We ran r2SCAN+rVV10 on the (001) surface of RbGaSb4 in Pnma and found that its surface energy is 0.54 J/m2. When Sr3BiN in Pm-3m (start: r²SCAN, carriers: holes) is calculated with G0W0 from r2SCAN, the hole mass by G0W0, in the lightest direction is 0.20 mₑ, the hole mass by G0W0, in the heaviest direction is 0.20 mₑ, the density-of-states mass of the holes by G0W0 is 0.30 mₑ, the assured density-of-states mass of the holes by G0W0 is 0.30 mₑ, the complexity factor of the holes by G0W0 is 1.8 and the assured complexity factor of the holes by G0W0 is 1.8. We ran r2SCAN+rVV10 on Mg6As3P in Ia-3, #206 and found that its formation energy is -0.79 eV/atom. When LiSr3CeMgCd4As7 in R3m, #160 is calculated with r2SCAN (remark: the magnetic order is undecided), the largest atomic moment is 0.30 μB, the magnetisation is 0.00 T and the lead of parallel spins over the best other order is -1.8 meV per magnetic atom. We ran Boltzmann equation in PET-MAD, on a structure that the potential relaxed and DFT didn't on TiTaRu4AlSi in P4/mmm, #123 (temperature: 300) and found that its mean lattice thermal conductivity at 300 K by the Boltzmann equation in a learned potential is 19.01 W/(m K), its lattice thermal conductivity in its best direction at 300 K by the Boltzmann equation in a learned potential is 20.36 W/(m K), its lattice thermal conductivity in its worst direction at 300 K by the Boltzmann equation in a learned potential is 16.32 W/(m K), its ratio of the best direction's lattice thermal conductivity to the worst's at 300 K by the Boltzmann equation in a learned potential is 1.25, its mean lattice thermal conductivity with one isotope of each element at 300 K by the Boltzmann equation in a learned potential is 21.32 W/(m K) and its mean width of the phonons, as a share of their frequency, at 300 K by the Boltzmann equation in a learned potential is 0.38 %. When Li2Y6N7 in R-3m is calculated with PBEsol, the shear modulus is 93 GPa and the Young's modulus is 231 GPa. We ran r2SCAN on BaAl4 in I4/mmm, #139 and found that its magnetic moment is 0.00 μB/atom. When NaLi2Sn in Fm-3m is calculated with r2SCAN, the bulk modulus is 27 GPa. We ran PBEsol on Ta3In5Pb2Bi5 in P4/nmm, #129 and found that its volume is 27.5 Å³/atom. We ran r2SCAN on Sc2BeBSe in P-6m2, #187 and found that its volume is 15.1 Å³/atom. We ran TASK on ThNb2WO10 in Cmm2, #35 and found that its theoretical excess of the least direct gap over the band gap in TASK is 0.02 eV. We ran r2SCANh on Ga2Al3P3Se3 in Pmc2_1, #26 and found that its theoretical band gap is 2.72 eV. We ran r2SCAN on Pt2Au4Ga in I4/mmm, #139 and found that its resistivity at 300 K of a square wire 8 nm wide in r2SCAN is 18.2 μΩ cm. When Pr2RuCd4 in P4/nmm, #129 is calculated with r2SCAN, the mean absorption of a small sphere in water from 400 to 700 nm is 12.4 μm² per μm³. We ran r2SCAN, with independent particles on TiWGe2Si2 in F222 and found that its film's extinction coefficient k at 365 nm is 2.50 and its film's refractive index n at 365 nm is 3.81. We ran r2SCAN on larnite (Ca2SiO4) and found that its highest vibration at Γ, without the longitudinal shift is 992 cm⁻¹, its share of the strongest infrared line between 770 and 1250 cm⁻¹ in the strength of all is 15 %, its strength of the strongest infrared line between 770 and 1250 cm⁻¹ is 718 km/mol per formula unit and its strength per volume of all the infrared lines between 770 and 1250 cm⁻¹ is 27.06 km/mol per Å³. We ran HSE06 on Li4RuH6 in R-3c, #167 and found that its theoretical least direct gap is 3.88 eV and its theoretical band gap with spin-orbit coupling is 3.78 eV. When Mo3FeNi2C in Fd-3m is calculated with r2SCAN, the largest atomic moment is 2.95 μB, the magnetisation is 0.49 T, the size of the spin polarisation at Fermi level is 22 % and the lead of parallel spins over the best other order is 30 meV per magnetic atom. We ran r2SCAN on Nb3GaC in Cmcm and found that its bulk modulus is 209 GPa. We ran isotropic Eliashberg theory in r2SCAN on YbHg2 in P6/mmm, #191 and found that its superconducting temperature by isotropic Eliashberg theory in r2SCAN is 0.0 K. When TiPtSi in F-43m, #216 is calculated with r2SCAN+rVV10, the formation energy is -1.04 eV/atom. When YHfZrPt2AuSb4 in I2_12_12_1, #24 is calculated with HSE06, the theoretical band gap is 0.82 eV. We ran r2SCAN on ScMgRhSn in F-43m and found that its energy above competing phases is 91 meV/atom. We ran HSE06 on ZnAlBiTe in P3m1, #156 and found that its theoretical band gap is 1.05 eV. We ran Boltzmann equation in r2SCAN on Mg2Si2C2O3 in P-3m1, #164 (temperature: 300, grain: 20) and found that its mean lattice thermal conductivity at 300 K by the Boltzmann equation in r2SCAN is 41.57 W/(m K), its lattice thermal conductivity in its worst direction at 300 K by the Boltzmann equation in r2SCAN is 27.61 W/(m K), its ratio of the best direction's lattice thermal conductivity to the worst's at 300 K by the Boltzmann equation in r2SCAN is 1.76, its mean width of the phonons, as a share of their frequency, at 300 K by the Boltzmann equation in r2SCAN is 0.50 %, its share of the lattice thermal conductivity that is tunnelling between modes at 300 K by the Boltzmann equation in r2SCAN is 1.00 % and its mean lattice thermal conductivity in r2SCAN at 300 K in grains of 20 nm is 16.1 W/(m K). We ran r2SCAN on Na3SbSeS3 in R3c and found that its electronic permittivity is 4.58. We ran HSE06 on CsNaSn2Sb2 in P3m1, #156 and found that its theoretical band gap is 0.49 eV. We ran r2SCAN on NaGeSi2As3 in P6_3, #173 and found that its density is 4.05 g/cm³ and its cohesive energy is 3.33 eV/atom. When Ru4GaGe3 in R3, #146 is calculated with Meep, on r2SCAN+rVV10, the contrast of the mask's dense lines is 96.5 % and the mask's difference in best focus between two pitches is 5.3 nm. We ran Boltzmann equation in r2SCAN+rVV10 on Ga2Se3 in C2/m, #12 (temperature: 300) (remark: relaxed again to a c axis 13% shorter than its try's) and found that its mean lattice thermal conductivity at 300 K by the Boltzmann equation in r2SCAN is 2.58 W/(m K), its lattice thermal conductivity in its worst direction at 300 K by the Boltzmann equation in r2SCAN is 0.72 W/(m K), its ratio of the best direction's lattice thermal conductivity to the worst's at 300 K by the Boltzmann equation in r2SCAN is 5.20, its mean width of the phonons, as a share of their frequency, at 300 K by the Boltzmann equation in r2SCAN is 1.37 % and its share of the lattice thermal conductivity that is tunnelling between modes at 300 K by the Boltzmann equation in r2SCAN is 2.80 %. When Ga2Se3 (phase not stated) is measured, the thermal conductivity is 0.5 W/(m K) (298 K). When the (015) surface of Au3Hg in Pmma is calculated with r2SCAN, the surface energy is 0.62 J/m2. When WSb2O6 in Pc, #7 is calculated with r2SCAN, the formation energy is -1.83 eV/atom.